## wurtzite BeO with Zn on 16.7% of the cation sites, stress-free, one quasi-random Be40Zn8O48 cell
hybrid DFT (HSE06) results
remark: not checked against measurements
electromechanical coupling coefficient k_t²: 0.6 %

## Ga-doped wurtzite Al₀.₆₇Sc₀.₃₃N with Ga on 16.7% of cation sites, (0001)-oriented film at +3% biaxial strain, single Al₂₄Sc₁₆Ga₈N₄₈ special quasirandom structure
r2SCAN+rVV10 results
remark: this method missed its lab check
electromechanical coupling coefficient k_t²: 33.9 %

## wurtzite Al₀.₇₅Sc₀.₂₅N co-doped with Mg (4.17% of cation sites) and Hf (4.17% of cation sites), stress-free, Al₃₂Sc₁₂Hf₂Mg₂N₄₈ SQS supercell, one configuration
r2SCAN+rVV10 results
remark: this method missed its lab check
electromechanical coupling coefficient k_t²: 18.5 %

## wurtzite AlN with C and O substituting for 4.17% and 4.17% of the anions, respectively, variable-cell relaxation to zero stress, Al₄₈C₂N₄₄O₂ supercell
DFT-PBEsol results
remark: the same calculation in r2SCAN+rVV10 missed its lab check
electromechanical coupling coefficient k_t²: 8.5 %

## wurtzite AlN with Zn on 16.7% of the cation sites and Hf on 16.7% of the cation sites, stress-free, one quasi-random Al32Zn8Hf8N48 cell
DFT (r2SCAN) results
remark: the same calculation in r2SCAN+rVV10 missed its lab check
electromechanical coupling coefficient k_t²: 11.9 %

## Gd-doped wurtzite Al₀.₇₅Sc₀.₂₅N with Gd on 2.08% of cation sites, stress-free, Al₃₅Sc₁₂GdN₄₈ SQS supercell, one configuration
DFT (r2SCAN) results
remark: the same calculation in r2SCAN+rVV10 missed its lab check
electromechanical coupling coefficient k_t²: 14.5 %

## wurtzite AlN co-doped with Mg (16.7% of cation sites) and Hf (16.7% of cation sites), (0001)-oriented film at +3% biaxial strain, single Al₃₂Mg₈Hf₈N₄₈ special quasirandom structure
DFT (LDA) results
remark: the same calculation in r2SCAN+rVV10 missed its lab check
electromechanical coupling coefficient k_t²: 45.0 %

## wurtzite Al0.75Sc0.25N with Mg on 2.08% of the cation sites and Hf on 2.08% of the cation sites, stress-free, one quasi-random Al34Sc12HfMgN48 cell
DFT-PBEsol results
remark: the same calculation in r2SCAN+rVV10 missed its lab check
electromechanical coupling coefficient k_t²: 18.6 %

## wurtzite AlN co-doped with Mg (8.33% of cation sites) and Zr (8.33% of cation sites), (0001)-oriented film at 0% biaxial strain, single Al₄₀Mg₄Zr₄N₄₈ special quasirandom structure
DFT-PBEsol results
remark: the same calculation in r2SCAN+rVV10 missed its lab check
electromechanical coupling coefficient k_t²: 12.1 %

## wurtzite Ga0.75Sc0.25N with B on 8.33% of the cation sites, stress-free, one quasi-random Ga32Sc12B4N48 cell
r2SCAN+rVV10 results
remark: not checked against measurements
electromechanical coupling coefficient k_t²: 7.5 %

## wurtzite AlN with Lu on 33.3% of the cation sites, stress-free, one quasi-random Al32Lu16N48 cell
DFT (r2SCAN) results
remark: the same calculation in r2SCAN+rVV10 missed its lab check
electromechanical coupling coefficient k_t²: 15.0 %

## wurtzite AlN with Mg on 12.5% of the cation sites and Sn on 12.5% of the cation sites, stress-free, one quasi-random Al36Mg6Sn6N48 cell
r2SCAN+rVV10 results
remark: this method missed its lab check
electromechanical coupling coefficient k_t²: 8.5 %

## La-doped wurtzite Al₀.₇₅Sc₀.₂₅N with La on 16.7% of cation sites, (0001)-oriented film at -1% biaxial strain, single Al₂₈Sc₁₂La₈N₄₈ special quasirandom structure
DFT (r2SCAN) results
remark: the same calculation in r2SCAN+rVV10 missed its lab check
electromechanical coupling coefficient k_t²: 8.0 %

## ZnO in the wurtzite structure, (0001) layer biaxially strained by +2%
DFT-PBEsol results
remark: not checked against measurements
electromechanical coupling coefficient k_t²: 11.5 %

## wurtzite AlN co-doped with Zn (8.33% of cation sites) and Zr (8.33% of cation sites), (0001)-oriented film at +3% biaxial strain, single Al₄₀Zn₄Zr₄N₄₈ special quasirandom structure
DFT-PBEsol results
remark: the same calculation in r2SCAN+rVV10 missed its lab check
electromechanical coupling coefficient k_t²: 22.0 %

## hexagonal wurtzite Ga₀.₇₅Sc₀.₂₅N with compensating cation and N vacancies at sublattice site fractions of 2.08% and 2.08% respectively, stress-free, Ga₃₅Sc₁₂N₄₇ SQS supercell, one configuration
DFT (LDA) results
remark: not checked against measurements
electromechanical coupling coefficient k_t²: 6.7 %

## w-Zn₀.₆₇Mg₀.₃₃O with Li at 8.33% of the metal sites and charge-balancing vacancies at 4.17% of the O sites, stress-free, Zn₂₈Mg₁₆Li₄O₄₆ SQS supercell, one configuration
r2SCAN+rVV10 results
remark: not checked against measurements
electromechanical coupling coefficient k_t²: 15.5 %

## wurtzite AlN co-doped with Mg (8.33% of cation sites) and Si (8.33% of cation sites), (0001)-oriented film at +1% biaxial strain, single Al₄₀Mg₄Si₄N₄₈ special quasirandom structure
DFT (r2SCAN) results
remark: the same calculation in r2SCAN+rVV10 missed its lab check
electromechanical coupling coefficient k_t²: 8.6 %

## wurtzite ZnO with S on 2.08% of the anion sites, stress-free, Zn48O47S cell
hybrid DFT (HSE06) results
remark: not checked against measurements
electromechanical coupling coefficient k_t²: 6.9 %

## wurtzite GaN co-doped with Sr (12.5% of cation sites) and Ti (12.5% of cation sites), stress-free, Ga₃₆Sr₆Ti₆N₄₈ SQS supercell, one configuration
DFT (r2SCAN) results
remark: not checked against measurements
electromechanical coupling coefficient k_t²: 2.0 %

## B-doped wurtzite Al₀.₆₇Sc₀.₃₃N with B on 8.33% of cation sites, stress-free, Al₂₈Sc₁₆B₄N₄₈ SQS supercell, one configuration
DFT-PBEsol results
remark: the same calculation in r2SCAN+rVV10 missed its lab check
electromechanical coupling coefficient k_t²: 16.5 %

## wurtzite AlN with In on 25% of the cation sites, with the dopants filling whole columns along c, stress-free, Al36In12N48 cell
r2SCAN+rVV10 results
remark: this method missed its lab check
electromechanical coupling coefficient k_t²: 5.9 %

## Yb-doped wurtzite AlN with Yb on 25% of cation sites, stress-free, Al₃₆Yb₁₂N₄₈ SQS supercell, one configuration
DFT (LDA) results
remark: the same calculation in r2SCAN+rVV10 missed its lab check
electromechanical coupling coefficient k_t²: 15.3 %

## Y-doped wurtzite Al₀.₈₃Sc₀.₁₇N with Y on 12.5% of cation sites, stress-free, Al₃₄Sc₈Y₆N₄₈ SQS supercell, one configuration
hybrid DFT (HSE06) results
remark: the same calculation in r2SCAN+rVV10 missed its lab check
electromechanical coupling coefficient k_t²: 17.1 %

## wurtzite GaN co-doped with Be (8.33% of cation sites) and Zr (8.33% of cation sites), stress-free, Ga₄₀Be₄Zr₄N₄₈ SQS supercell, one configuration
DFT-PBEsol results
remark: not checked against measurements
electromechanical coupling coefficient k_t²: 2.6 %

## wurtzite AlN co-doped with Ga (16.7% of cation sites) and Lu (16.7% of cation sites), stress-free, Al₃₂Ga₈Lu₈N₄₈ SQS supercell, one configuration
DFT-PBEsol results
remark: the same calculation in r2SCAN+rVV10 missed its lab check
electromechanical coupling coefficient k_t²: 9.8 %

## Sc-doped wurtzite AlN with Sc on 33.3% of cation sites, (0001)-oriented film at -1% biaxial strain, single Al₃₂Sc₁₆N₄₈ special quasirandom structure
r2SCAN+rVV10 results
remark: this method missed its lab check
electromechanical coupling coefficient k_t²: 15.4 %

## La-doped wurtzite GaN with La on 16.7% of cation sites, (0001)-oriented film at +2% biaxial strain, single Ga₄₀La₈N₄₈ special quasirandom structure
r2SCAN+rVV10 results
remark: not checked against measurements
electromechanical coupling coefficient k_t²: 3.7 %

## w-Al₀.₆₇Sc₀.₃₃N with Ca at 12.5% of the metal sites and charge-balancing vacancies at 4.17% of the N sites, stress-free, Al₂₆Sc₁₆Ca₆N₄₆ SQS supercell, one configuration
hybrid DFT (HSE06) results
remark: the same calculation in r2SCAN+rVV10 missed its lab check; linear only in small strains
electromechanical coupling coefficient k_t²: 30.9 %

## wurtzite AlN co-doped with Sr (8.33% of cation sites) and Ti (8.33% of cation sites), stress-free, Al₄₀Sr₄Ti₄N₄₈ SQS supercell, one configuration
DFT-PBEsol results
remark: the same calculation in r2SCAN+rVV10 missed its lab check
electromechanical coupling coefficient k_t²: 7.5 %

## Y-doped wurtzite AlN with Y on 8.33% of cation sites, (0001)-oriented film at +3% biaxial strain, single Al₄₄Y₄N₄₈ special quasirandom structure
DFT-PBEsol results
remark: the same calculation in r2SCAN+rVV10 missed its lab check
electromechanical coupling coefficient k_t²: 20.2 %

## wurtzite AlN with Sr on 12.5% of the cation sites and Sn on 12.5% of the cation sites, stress-free, one quasi-random Al36Sr6Sn6N48 cell
DFT-PBEsol results
remark: the same calculation in r2SCAN+rVV10 missed its lab check
electromechanical coupling coefficient k_t²: 4.8 %